Calculated properties

[HSEsol] In3AlAs4 (Pm) (remark: doubtful: it includes the strain energy of another functional's geometry): energy measured from that of the Cm ordering with an unlike-pair fraction of 42% = 4.839 meV per atom
[PBEsol] ordered In0.25Ga0.75As (Cm, monoclinic), Cm order with 46% unlike pairs: energy measured from that of the Cm ordering with an unlike-pair fraction of 42% = -3.287 meV per atom